Q: What does r²SCAN give for Sc on Zn's site in ZnInGaO4 in R3m?
A: The distance from the Sc atom to its nearest neighbour, O (charge +1) is 2.01 Å and the displacement of the Sc atom from the lattice site (charge +1) is 0.07 Å.

Task: estimate the HSE result for a lanthanum dopant on a germanium site in zinc-blende Ge0.5Si0.5 in F-43m (remark: not converged with the cell's size; less sure for a partly filled d or f shell; a charge may not be stable; not checked against measurements).
Answer: transition level above valence band (+1/0) 0.31 eV, transition level below conduction band (+1/0) 0.79 eV, transition level above valence band (0/-1) 0.42 eV and transition level below conduction band (0/-1) 0.67 eV

Task: estimate the LDA on r²SCAN+rVV10 geometries result for a freestanding ZrO2 membrane with (001) faces and 6 cation layers, derived from the polar oIII polymorph (Pca2_1) (c as the polar axis, biaxial strain of -3%, OH⁻/H⁺ adsorbed on the positive/negative polar surfaces, 1 each per 25 Å²) (remark: not checked against measurements).
Answer: surface energy (mean of both faces, relative to the equally strained crystal and free H2O at 0 K) 1.26 J/m², energy relative to the bulk monoclinic (P21/c) phase without strain and free H2O at 0 K 404.5 meV per cation and energy of the equally strained crystal that it was cut from relative to the bulk monoclinic (P21/c) phase without strain 74.6 meV per cation

Q: What does rev-vdW-DF2 give for cubic Al1 Pd1 in P2_13?
A: The volume is 14.6 Å³ per atom.

Task: estimate the LAK result for LuPdSn in P-62m (r2SCAN structure).
Answer: mean Fermi velocity 5.80 ×10⁵ m/s

Q: What does HSE06-D3(BJ)//r²SCAN+rVV10 give for tricarbonyl(1,3-cyclohexadiene)ruthenium adsorbed on model SiOCH: methylated a-SiO2, 2.8 Si-CH3 nm⁻², 1.4 OH nm⁻² (1.45 nm² periodic slab model) (remark: not checked against measurements; one patch of a glass that a learned potential made; the slab may have a lower form)?
A: The molecular adsorption energy (negative if bound) is -0.74 eV.

Task: estimate the HSE result for polar orthorhombic (space group No. 29) Hf0.5Zr0.5O2 co-substituted with Y (12.5% of cation sites) and Ce (6.25% of cation sites) plus compensating O-site vacancies (3.12% of O sites) (relaxed lattice parameters and positions (zero stress), one Hf13Zr13Y4Ce2O62 SQS, no configurational averaging) (remark: not checked against measurements; the polar phase is strongly distorted; a more distorted form of the stress-free polar phase is lower).
Answer: Hill bulk modulus 204 GPa and Hill shear modulus 88 GPa

Q: What does binary-encounter-Bethe (BEB) theory on Hartree-Fock orbitals with an ωB97M-V threshold give for gaseous Te(CF3)Cl (name: chloro(trifluoromethyl)tellurium) (remark: not checked against measurements)?
A: The total electron-impact ionization cross section at 10 eV is 0.176 Å², the total electron-impact ionization cross section at 12 eV is 0.645 Å², the total electron-impact ionization cross section at 15 eV is 1.66 Å², the total electron-impact ionization cross section at 20 eV is 3.69 Å², the total electron-impact ionization cross section at 30 eV is 7.05 Å² and the total electron-impact ionization cross section at 50 eV is 10.2 Å².

Q: What does DD-PBE0 on HSE06 geometries give for Cu on In's site in bixbyite In2O3 in Ia-3 (charge -1, spin 1/2, on the In site with 6 O at a mean 2.19 Å, about C2 symmetry, nucleus: In with 6 O at 2.13 to 2.27 Å, 3.41 Å from the atom with the most spin, mean of 2 alike) (remark: the isotropic part lacks core polarization)?
A: The isotropic ¹¹⁵In hyperfine coupling a is -10.4 MHz and the axial ¹¹⁵In hyperfine coupling b (A∥ = a + 2b) is 0.25 MHz.

Task: estimate the GGA-PBEsol result for ZrO2 in the polar orthorhombic (Pca2₁) phase with anion-site N (3.12%) and compensating vacancies on 1.56% of the O sites (homogeneous switching via polar/spacer layer exchange, stress-free Zr32O61N2 cell) (remark: not checked against measurements).
Answer: switching barrier 49.7 meV per formula unit, energy of the reversed state relative to the start, with the dopants left in place 34.5 meV per formula unit and spontaneous polarization (half the charge switched along c) 51.3 μC/cm²

Q: What does ωB97M-V//PBE0-D3(BJ) give for the gas-phase reaction [Y(OMe)3]2 → 2 Y(OMe)3 (remark: not checked against measurements)?
A: The dissociation enthalpy at 298 K is 251.3 kJ/mol, the Gibbs energy of reaction at 298 K and 1 bar is 184 kJ/mol, the Gibbs energy of reaction at 500 K and 1 bar is 136 kJ/mol and the Gibbs energy of reaction at 700 K and 1 bar is 88 kJ/mol.

Task: estimate the non-spin-polarized r²SCAN+rVV10//rev-vdW-DF2 result for the CCCHCHCHCHCHO + O → CCCHCHCHCHCO + OH reaction with all species adsorbed on Cu(111) (remark: the same calculation in rev-vdW-DF2 missed its lab check; these minima needn't be the lowest).
Answer: forward barrier from the local minimum just before the transition state 1.394 eV and reverse barrier from the local minimum just after the transition state 0.609 eV

Q: What does PBEsol + Landauer transport give for the Σ51 (551)[1-10] symmetric tilt grain boundary in rock-salt TaC (remark: the same calculation in r2SCAN missed its lab check on pure metals' clean boundaries)?
A: The specific resistance is 0.899 fΩ m², the mean electron reflection probability is 49.5 % and the Landauer conductance per area is 0.5506 ×10¹⁵ S/m².

Q: What does LAK on r²SCAN geometries give for an O atom (bonded to 2 In and 1 Zn at 1.94 to 2.14 Å) in amorphous In-Ga-Zn-O (In:Ga:Zn = 3:1:2) (quenched sample no. 5, free of defects) (remark: such values missed their lab check; a learned potential made the glass; the sign means little, as η is near 1)?
A: The quadrupole coupling C_Q of ¹⁷O is -5.49 MHz.

Task: estimate the rev-vdW-DF2 result for the reaction Al(Me-amd)(CH3)2* → Al(Me-amd)(CH3)* + CH3* on Ru(10-11) (Me-amd: N,N'-dimethylacetamidinate) (remark: this method puts whole depositions too far uphill).
Answer: reaction energy (each species adsorbed separately) -0.85 eV

Task: estimate the r²SCAN+rVV10 result for single Cr atom on free-standing monolayer 1H-MoSe2 with a V_MoSe3 vacancy complex (one Mo and three neighbouring Se, cut from the upper face) (at the site where it settles coming from above).
Answer: Bader charge of Cr 0.86 e, Hirshfeld moment of Cr 3.06 μB, net spin moment 2 μB, shortest Cr-Se distance 2.42 Å and shortest Cr-Mo distance 2.77 Å